Simulation summary

HSE06 gives a F atom occupying a N lattice site (F_N) (site 2 of 2) in beta-NaFeO2-type magnesium silicon nitride (1 in every 16 substituted) a calculated widest gap near the Fermi level of 3.901 eV and a calculated gap between filled and empty levels of 3.901 eV. When undoped MgSiN2 (Pna21) is measured, the band gap is 5.6 eV (X-ray emission and absorption).